The (11-20) face of rhombohedral Mg₈Pt₆Sc [R-3] (7.7 Å film) was studied in optB88-vdW (remark: doubtful: it includes the strain energy of another functional's geometry), where its surface energy equals 1.38 J/m². The (100) face of tetragonal BaBiLi [P4/nmm] (14.9 Å film) was studied in TASK, where its ionization potential equals 2.52 eV. Within r²SCAN+SOC, monoclinic Ge₂SbTe₄ [C2/m] (remark: doubtful: it includes the strain energy of another functional's geometry) is found to have an energy of formation of 0.00 eV per atom. Within GAM, a sheet of monoclinic AlGaSe₃ [C2/m] (2 layers) is found to have an electron affinity of 4.27 eV. Within PET-MAD-S 1.6 (machine-learned potential), a neutral Al-on-In antisite (Al(In)) in tetragonal AlBeInSe₄ [I-4] (56-atom cell, from the pure elements) is found to have a defect formation energy of -0.71 eV. Within vdW-DF2, monoclinic InPt₂Sr₂ [C2/c] is found to have a density of states within about 0.2 eV of the Fermi level of 0.380 states/eV per atom. tetragonal Fe₂NbV [P4/mmm] was studied in PBEsol, where its lowest optical phonon at the zone centre (negative if imaginary) equals 145.1 cm⁻¹. Within rVV10, Pt2SSe2Te [P21] (remark: doubtful) is found to have a hole mass (harmonic mean over directions) of 0.822 m_e. tetragonal CaFeGe₂Ir [I-4m2] was studied in r2SCAN (remark: doubtful: it includes the strain energy of another functional's geometry), where its energy of formation equals -0.47 eV per atom. trigonal Au₂In₃ [P-3m1] was studied in SCAN+rVV10, where its density of states within about 0.4 eV of the Fermi level equals 0.333 states/eV per atom. orthorhombic Ba₂MgP₂ [Cmc2₁] was studied in HSE06, where its calculated band gap equals 1.58 eV. Within LDA, the (010) surface of Pb5S2SeTe2 [C2/m] (8.7 Å film) is found to have an ionization potential of 4.76 eV. orthorhombic PtRhW [Imm2] was studied in BLYP, where its calculated band gap equals 0.00 eV. Within r2SCAN, BaScAuTe3 [Cmcm] is found to have a calculated band gap of 0.56 eV. An As-on-O substitution (As(O)) (next to 1 Ti and 2 V) in tetragonal O₄TiV [I4₁md] (1 in 24) was studied in HSE06 (remark: doubtful: it includes the strain energy of another functional's geometry), where its substitution energy equals 4.13 eV. hexagonal Bi₂SnZr₆ [P-62m] was studied in HSE06 (remark: doubtful: it includes the strain energy of another functional's geometry), where its energy of formation equals -0.50 eV per atom.